We ran r²SCAN on a (001)-oriented film of AuCu5 (about 13 Å thick ({111} on the underlying cubic axes), with Mg for the outermost Cu) and found that its workfunction is 3.67 eV. When CdZnTe2 (space group I-42d) is calculated with HSE06, the calculated lowest direct band-gap energy E_dir is 1.877 eV. When a neutral H interstitial in Zr4WC5 (space group R-3m) (30-atom cell) is calculated with r²SCAN, the DOS near EF (about ±0.4 eV) is 0.164 states/eV per atom. We ran PBEsol on a P-on-S substitution in cadmium thioaluminate (space group I41/amd) (1 in 16) and found that its unit-cell edge length a is 7.231 angstrom, its c-axis length is 10.35 angstrom, its average bond length at the dopant site (4 nearest neighbors) is 2.445 angstrom and its relative change in volume per atom is 0.409 %. We ran r2SCAN+rVV10 on a neutral missing Se atom (site 2 of 3) in ZrTiSe3Te (space group Pm) (24-atom cell, from the pure elements) (remark: doubtful: it includes the strain energy of another functional's geometry) and found that its formation enthalpy is 2.49 eV. We ran LDA on Sr2Bi2O4BrCl (space group Amm2) and found that its polycrystalline transverse sound velocity is 1.887 km/s and its Debye temperature from elastic constants is 232.8 K. When HgZnSeSO8 (space group Pm) is calculated with PW91, the directionally averaged hole effective mass (harmonic mean) is 2.884 mₑ. We ran PET-OMAD-S (machine-learned potential) on Cd4Se3S (space group P-43m) and found that its highest phonon frequency at q = 0 for the cell used in the calculation is 252.5 1/cm and its energy relative to the composition-weighted average of CdSe and CdS in their F-43m forms is 3.763 meV/atom. We ran rigid-ion Morse (force field) on SnGeSi4O12 (space group C2) and found that its volume is 14.1 Å³/atom. When a (001)-oriented film of sodium chloride (about 14 Å thick, with Ag for the outermost Na) is calculated with HSE06@PBE, the ionization energy is 6.90 eV. We ran PBE+D3(BJ) on CrMn3O8 (space group R-3m) and found that its DOS near EF (about ±0.4 eV) is 0.242 states/eV per atom, its spin polarization P close to the Fermi level is 96.53 % and its maximum spin magnetic moment on a single atom is 2.842 μ_B. We ran r²SCAN on a (111)-oriented film of copper (about 8 Å thick, with Au for the outermost Cu) and found that its workfunction is 4.98 eV.